{"formula": "wurtzite GaN", "sg": "No. 186", "case": "Al_Ga, under the most favourable growth conditions for the dopant, Δμ_Al = -1.96 eV and Δμ_Ga = 0 eV relative to the elemental phases", "xc": "r2SCAN with HSE06 band edges", "remark": "not checked against measurements", "formation energy E_f of the defect with charge 0 for a Fermi level at the top of the valence band [eV]": 0.04, "formation energy with the Fermi level at midgap [eV]": 0.04}
{"formula": "the reaction Mo(CH2CHCH2)Cp(CO)2* → Mo(cyclo[CCHCHCHCH])(CH2CHCH2)(CO)2* + H* on Mo(110) precovered with 1.7 (Cp) per nm²", "case": "1.75 nm² cell", "xc": "harmonic transition-state theory on rev-vdW-DF2", "remark": "this method missed its lab check on clean surfaces' barriers; an adsorbed state may be short-lived; may be too fast, as any rise to the separated fragments isn't counted", "log10 of the forward rate constant in s⁻¹ at 200 °C": 2.0, "log10 of the forward rate constant in s⁻¹ at 300 °C": 3.9, "log10 of the forward rate constant in s⁻¹ at 400 °C": 5.2}
{"formula": "gaseous AgF2⁻", "case": "singlet, anion of: silver difluoride", "xc": "ωB97X-D3(BJ)", "ZPE [eV]": 0.069}
{"formula": "the gas-phase dissociative electron attachment e⁻ + InH(NEt2) → InH + NEt2⁻", "xc": "r2SCAN-D4//ωB97X-D3(BJ)", "remark": "not checked against measurements", "0 K thermochemical limit for the reaction [eV]": 0.48}
{"formula": "RhSi", "sg": "No. 62", "case": "Si-rich by 0.2 at.%", "xc": "RPBE + dilute-defect thermodynamics", "remark": "the same calculation in r2SCAN missed its lab check on diffusion in compounds; a lower path may exist", "E_a,eff(V_Rh, ∥b, 300 °C), formation + migration [eV]": 3.14, "Q_eff ∥ b (300 °C, Rh antisite-vacancy pair, formation + migration) [eV]": 9.26, "Q_eff ∥ b (300 °C, Si antisite-vacancy pair, formation + migration) [eV]": 2.54, "effective activation energy for divacancy-mediated diffusion along the b axis at 300 °C (formation + migration) [eV]": 4.46}
{"formula": "L12 Al3Sc Σ5 (310)[001] symmetric tilt boundary with Ti replacing Al", "case": "1.89 at/nm² of solute", "xc": "PBEsol", "remark": "the functionals differ on the solute's moment", "moment on the Ti solute atom [μB]": 0.00}
{"formula": "anatase TiO2 supercell of 16 formula units with 2 Ti replaced by B and 1 O vacancy", "case": "lowest-energy configuration found, relaxed to zero stress, space group P-1, parent anatase axes with a ≤ b", "xc": "r2SCAN+rVV10", "remark": "not checked against measurements", "lattice parameter along the a axis [Å]": 3.762, "b lattice parameter [Å]": 3.798, "c [Å]": 9.621, "volume per f.u. [Å^3]": 34.36, "largest departure of a unit-cell angle from 90° [deg]": 0.9}
{"formula": "gaseous Hf(CF3)Cl3⁻", "case": "doublet, anion of: trichloro(trifluoromethyl)hafnium", "xc": "ωB97X-D3(BJ)", "Hirshfeld partial charge on hafnium [e]": 0.38, "sum of Hirshfeld atomic charges over the CF3 group [e]": -0.45, "per-atom Cl Hirshfeld charge [e]": -0.32, "Hirshfeld atomic spin population of hafnium": 0.84, "spin population on CF₃ (Hirshfeld)": 0.06, "Hirshfeld atomic spin population of each Cl": 0.04}
{"formula": "gas-phase dissociative ionization e⁻ + Sn(vinyl) → Sn⁺ + C2H3 + 2 e⁻", "xc": "r2SCAN-D4//ωB97X-D3(BJ)", "remark": "not checked against measurements", "0 K thermochemical limit for the reaction [eV]": 9.76}
{"formula": "Al3Y", "sg": "No. 194", "case": "Al-rich by 0.2 at.%", "xc": "r2SCAN + dilute-defect thermodynamics", "remark": "this method missed its lab check on diffusion in compounds; a lower path may exist", "effective activation energy for Y-vacancy-mediated diffusion in the basal plane at 300 °C (formation + migration) [eV]": 4.29, "Q_2V,eff (⟂ c, 300 °C), E_f,2V + E_m,2V [eV]": 4.92, "effective activation energy for Y interstitial-mediated diffusion in the basal plane at 300 °C (formation + migration) [eV]": 8.24}
{"formula": "amorphous Si28B6P4O75 (BPSG, 3 B : 2 P : 14 Si)", "case": "reaction B-O + HF → B-F + H-O of one molecule with one B-O bond, at a representative 1.35 Å B–O bond, attacked B coordinated by 3 O, leaving O by 1 B and 1 Si, B–O–Si angle 142°", "xc": "PBE0-D3(BJ) on r2SCAN+rVV10 geometries", "remark": "the glass is a bond-switching model; the highest of 2 saddles", "calculated HOMO–LUMO gap of the transition-state cell at Γ [eV]": 7.76}
{"formula": "diamond cubic Si", "sg": "No. 227", "case": "Zr_Si, neutral, Zr relaxed off-center", "xc": "r2SCAN + T-matrix and Boltzmann transport", "remark": "this method missed its lab check", "defect concentration giving Δκ_L/κ_L,0 = −10% at 300 K [cm⁻³]": 2.4e+18, "defect concentration giving Δκ_L/κ_L,0 = −50% at 300 K [cm⁻³]": 4.7e+19}
{"formula": "wet-etch reaction in which aqueous HF2⁻ breaks the Si-Si bond of silicon modeled as a SiH(SiH3)(OH)-SiH3 cluster", "case": "with 3 extra explicit water molecules and 1 M etchant, via an associative route", "xc": "ωB97M-V/C-PCM//B3LYP-D4", "remark": "this method missed its lab check", "Gibbs free energy of the reactant complex relative to the separated reactants at 25 °C [kJ mol⁻¹]": 22.4, "G_rel of the 1st TS (Si–F formation with 2-fold H transfer, 25 °C, separated reactants as reference) [kJ mol⁻¹]": 53.7, "Gibbs energy change from the separated reactants to the first intermediate (adduct) at 25 °C [kJ mol⁻¹]": 29.6, "ΔG_TS2 (Si-Si breaking, T = 25 °C, relative to the free reactants) [kJ mol⁻¹]": 61.5, "G(INT2) − G(separated reactants) at 25 °C (bond broken, new group on the center) [kJ mol⁻¹]": 56.2, "TS3 Gibbs energy vs. free reactants (2 H transfers, 25 °C) [kJ mol⁻¹]": 60.3}
{"formula": "bare Cu(111)", "case": "full inhibitor layer of CF3COOH (bound by CF3COOH → C2O2F3* + ½ H2), 1.48 nm² cell, 6.1 molecules per nm²", "xc": "optB88-vdW//r2SCAN+rVV10", "remark": "r2SCAN+rVV10 missed its lab check on layers' densities and losses", "average energy change of the reaction per molecule [eV]": -0.83, "energy change on re-adsorption of the most loosely bound inhibitor molecule [eV]": -0.85}
{"formula": "bare W(110)", "case": "reaction [C4H10N]* + MoCl5 → Cl* + [C4H10N]MoCl4* at a full inhibitor layer of butylamine (bound by BuNH2 → C4H10N* + ½ H2; 6.1 per nm²), less one molecule per cell,, 1.48 nm² cell, gas at 10 Pa", "xc": "transition-state theory on rev-vdW-DF2//r2SCAN+rVV10", "remark": "not checked against measurements; from a constrained structure, not a true saddle; the rate leaves out the wait in a deeper state, so may be far too fast; the top may be a constrained point on the way into the layer; with estimated vibrations", "log10 of the rate constant of the reverse reaction in s⁻¹ at 400 °C": -3.0, "log10 of the fraction of impinging molecules that react at 400 °C": -1.9}
{"formula": "amorphous HfO2 surface with OH at an areal density of 6.7 nm⁻²", "case": "Br atom (no bond to the surface; accepting 5 H bonds from O) of reacted HBr (split into Br (with no bond to the surface) and H (on O)), adsorbate coverage of 0.84 per nm²", "xc": "HSE06 ΔSCF on r2SCAN+rVV10 geometries", "remark": "its lab check passed, but had no case like this; one small patch, and a learned potential made the glass; other products may be lower", "Br 3d5/2 core-electron binding energy (CEBE) from the adsorbate-free substrate's vacuum level on a scale anchored to one measured line [eV]": 72.57}
{"formula": "zircon-type HfSiO4", "case": "F_O, charge 0, spin 1/2, about Cs symmetry, nucleus: Hf with 8 O at 2.11 to 2.26 Å, 4.82 Å from the atom with the most spin", "xc": "DD-PBE0 on HSE06 geometries", "remark": "this charge is never the stable one; the isotropic part lacks core polarization", "¹⁷⁷Hf isotropic hyperfine parameter a_iso [MHz]": 18.1, "b(¹⁷⁷Hf) in A∥ = a + 2b [MHz]": 1.22}
{"formula": "Al0.25Ga0.75N grown pseudomorphically on GaN(0001)", "case": "Ga atom (bonded to 1 H at 1.84 Å and 4 N at 1.98 to 2.04 Å; bonded to the added H; 4.2 Å into the Al0.25Ga0.75N from the interface at the Ga face (0001) of GaN) (the lower in binding energy of 2 such) at interstitial H (charge -1; 4.8 Å into the Al0.25Ga0.75N from the interface at the Ga face (0001) of GaN) in a stack", "xc": "r2SCAN ΔSCF on HSE06 geometries", "remark": "atoms' shifts narrowly missed their lab check; one small model of the interface; the alloy is an ordered stand-in; includes this model's interface dipole", "Ga 2p binding energy shift referenced to the average in the interior of defect-free GaN [eV]": -0.58}
{"formula": "bare (0001) surface of α-Al2O3", "case": "intact adsorbed H2O2, adsorbate coverage of 0.73 per nm²", "xc": "r2SCAN on r2SCAN+rVV10 geometries", "adsorbate-induced VL shift vs. the surface before adsorption [eV]": 0.09}
{"formula": "aqueous cleavage of the Sn-O bond of Sn(OH)3-OGa(OH)2(H2O) (a cluster model of an oxide of In, Ga, Zn or Sn, such as IGZO or ITO) by F⁻", "case": "3 extra explicit H2O, [etchant] = 1 M, incoming ligand coordinates to the metal first", "xc": "ωB97M-V/SMD//B3LYP-D4", "remark": "this method missed its lab check; includes the metal's uptake of water; the metal may hold too few waters; forms with a further bridge, which can be much lower, were left out", "reactant complex (RC) electronic energy relative to infinitely separated reactants [kJ mol⁻¹]": -149.2, "electronic energy of TS1 (Sn–F bond formation and H transfer) relative to the separated reactants [kJ mol⁻¹]": -111.4, "electronic energy of the intermediate (bond intact, new non-water ligand on the metal) relative to separated reactants [kJ mol⁻¹]": -171.1, "second-step (Sn–O bond scission) transition-state electronic energy relative to the reactants at infinite separation [kJ mol⁻¹]": -125.2, "electronic energy of the product complex relative to the isolated reactants [kJ mol⁻¹]": -158.4}
{"formula": "cubic GaSb", "case": "Te_Sb, 1E20 defects/cc, defect charge +1, free-carrier scattering off", "xc": "HSE06 (partly with r2SCAN force constants) + T-matrix and Boltzmann transport", "remark": "the same calculation in r2SCAN missed its lab check on dopants that give free carriers; the defect's scattering is probably a little low", "average phonon-defect scattering rate at 0.5 THz due to force-constant changes only [ns⁻¹]": 0.0054, "average phonon-defect scattering rate at 1 THz due to force-constant changes only [ns⁻¹]": 0.15, "average phonon-defect scattering rate at 1.5 THz due to force-constant changes only [ns⁻¹]": 3.0, "average phonon-defect scattering rate at 2 THz due to force-constant changes only [ns⁻¹]": 8.1, "average phonon-defect scattering rate at 3 THz due to force-constant changes only [ns⁻¹]": 2.4}
{"formula": "Mo vacancy near the interface of h-BN on monolayer MoS2", "case": "3.1 Å into the monolayer MoS2 from interface 2, at a site bonded to 6 S, Fermi level at the VBM of monolayer MoS2, against bcc Mo", "xc": "r2SCAN+rVV10", "remark": "one site in one model; not converged with the cell's size; not checked against measurements", "formation energy (q = -2) [eV]": 9.73}
{"formula": "hydroxylated monoclinic ZrO2 (-111) surface with a bridging OH density of 4.5 nm⁻²", "case": "reaction MoCl5 → MoCl4* + Cl* at a full inhibitor layer of acetylacetone (enol) (bound by Hacac + OH* → C5H7O2* + H2O; 3.0 per nm²), less one molecule per cell,, cell footprint 1.33 nm²", "xc": "r2SCAN+rVV10", "remark": "not checked against measurements; the reference layer relaxed to a lower form", "ΔE_r for forming the adsorbed products from the non-interacting reactants [eV]": -1.96}
{"formula": "gas-phase DEA channel GaH3(OH2) + e⁻ → GaH2(OH2)⁻ (as loosely bound fragments) + H", "xc": "r2SCAN-D4//ωB97X-D3(BJ)", "remark": "not checked against measurements", "0 K thermochemical limit for the reaction [eV]": 2.18}